Relaxed structures from a DFT study of the gas-phase protolysis VCl4 + HCOOH → V(HCOO)Cl3 + HCl

They can include metastable forms and fragments. Learned potentials proposed many of the starting structures.

A free molecule (1 C, 3 Cl, 1 H, 2 O and 1 V atoms, doublet), relaxed in ωB97X-D3(BJ):
8
pbc="F F F"
V 0.438 -0.638 -0.381
Cl 0.069 -2.708 0.005
Cl 0.166 -0.438 -2.48
Cl 2.495 -0.374 0.084
O 0.064 1.439 -0.096
C -0.814 1.089 0.712
H -1.445 1.804 1.268
O -0.972 -0.176 0.889
